Computed values

Al₄GaB₃P₈ (space group Cm, no. 8), neutral Ga self-interstitial (Gaᵢ), 32-atom supercell, referenced to the pure elements; MS-B86bl (remark: doubtful: it includes the strain energy of another functional's geometry); defect formation energy 3.30 eV
Mo₂W₂GeSi₇ (space group P4mm, no. 99), neutral W on the Mo site (W_Mo) (next to 1 Ge and 9 Si), 48-atom supercell, referenced to the pure elements; r²SCAN+SOC (remark: doubtful: it includes the strain energy of another functional's geometry); defect formation energy 0.57 eV
Ti₂S₃ (space group P3̄1c, no. 163), neutral vacant Ti site (Va_Ti) (site 2 of 3), 40-atom cell, Ti-rich growth conditions; PET-OMat-S (machine-learned potential); defect formation energy 2.47 eV
Mn₃Nb₂Ta (space group P4/mmm, no. 123), neutral H interstitial (Hᵢ), 24-atom supercell, referenced to the pure elements; r²SCAN; defect formation energy 0.18 eV
InIrO₄ (space group P2/c, no. 13), neutral vacant In site (Va_In), 24-atom supercell, referenced to the pure elements; AM05 (remark: doubtful: it includes the strain energy of another functional's geometry); defect formation energy 4.55 eV
LaMg₃Ca₂ (space group P4/mmm, no. 123), neutral Mg on the La site (Mg_La), 72-atom supercell, referenced to the pure elements; r²SCAN; defect formation energy 0.38 eV
Fe12B5Si (space group Immm), neutral Si-on-Fe antisite (14-fold site), 36-atom cell, from the pure elements; r²SCAN (remark: doubtful: the cells may differ in a second way, such as a distortion that only some of them made, so their differences needn't come from the stated change); defect formation energy 1.05 eV
Ru6CoAg (space group P4/mmm), neutral Co vacancy, 32-atom cell, from the pure elements; optB88-vdW (remark: doubtful: it includes the strain energy of another functional's geometry); defect formation energy 2.76 eV
NiCoCaSi₂ (space group I4̄m2, no. 119), neutral vacant Ca site (Va_Ca), 25-atom supercell, referenced to the pure elements; PBEsol; defect formation energy 3.54 eV
AgNCO (space group Cmcm, no. 63), neutral vacant N site (Va_N), 32-atom supercell, referenced to the pure elements; rev-vdW-DF2 (remark: doubtful: it includes the strain energy of another functional's geometry); defect formation energy -0.84 eV
Sc₄Y (space group C2/m, no. 12), neutral Sc on the Y site (Sc_Y), 30-atom cell, Y-rich growth conditions; vdW-DF2 (remark: doubtful: it includes the strain energy of another functional's geometry); defect formation energy -0.13 eV
MoTiCN (space group P3, no. 143), neutral vacant N site (Va_N), 36-atom supercell, referenced to the pure elements; r²SCAN+SOC (remark: doubtful: it includes the strain energy of another functional's geometry); defect formation energy 2.12 eV
Sn2Ge6SeTe7 (space group P1), neutral Sn interstitial, 32-atom cell, from the pure elements; LDA (remark: doubtful: it includes the strain energy of another functional's geometry); defect formation energy 1.81 eV
GaPt₂Si (space group P2₁/m, no. 11), neutral Ga on the Si site (Ga_Si), 32-atom supercell, referenced to the pure elements; HSE06 (remark: doubtful: it includes the strain energy of another functional's geometry); defect formation energy 0.12 eV
PtFe (space group Pmma, no. 51), neutral vacant Fe site (Va_Fe), 32-atom cell, Fe-rich growth conditions; r²SCAN; defect formation energy 1.39 eV
AlAuV₄C₂ (space group P6̄m2, no. 187), neutral Au on the Al site (Au_Al), 32-atom supercell, referenced to the pure elements; PET-OMat-S (machine-learned potential); defect formation energy 0.35 eV
CaNiCuSi2 (space group I-4m2), neutral Cu vacancy, 25-atom cell, from the pure elements; SevenNet-l3i5 (machine-learned potential); defect formation energy 0.76 eV
NbZr₂Hf₂S₁₀ (space group P3m1, no. 156), neutral vacant Zr site (Va_Zr) (site 1 of 2), 45-atom supercell, referenced to the pure elements; HSE06+D3(BJ) (remark: doubtful: it includes the strain energy of another functional's geometry); defect formation energy 8.02 eV
Ga₂NiPd₃La₂ (space group P3m1, no. 156), neutral Ni on the Ga site (Ni_Ga) (next to 3 Ni and 3 Pd), 32-atom supercell, referenced to the pure elements; HSE06 (remark: doubtful: it includes the strain energy of another functional's geometry); defect formation energy 1.36 eV
Zn₄Mg₄S₅Se₃ (space group P3m1, no. 156), neutral vacant Zn site (Va_Zn) (site 1 of 4), 48-atom supercell, referenced to the pure elements; MACE-MPA-0+D3(BJ) (machine-learned potential); defect formation energy 4.00 eV
MgZn2O3 (space group P-3m1), neutral O vacancy (next to 6 Zn), 24-atom cell, from the pure elements; PBEsol; defect formation energy 4.30 eV
PbBrI (space group R3̄m, no. 166), neutral Pb self-interstitial (Pbᵢ), 24-atom supercell, referenced to the pure elements; r²SCAN+rVV10; defect formation energy 1.70 eV
TlKTeSe₄ (space group Cm, no. 8), neutral vacant K site (Va_K), 28-atom supercell, referenced to the pure elements; SevenNet-l3i5 (machine-learned potential); defect formation energy 2.25 eV
Hf₂BTe (space group R3̄m, no. 166), neutral vacant B site (Va_B), 28-atom supercell, referenced to the pure elements; MS-PBEl (remark: doubtful: it includes the strain energy of another functional's geometry); defect formation energy 2.30 eV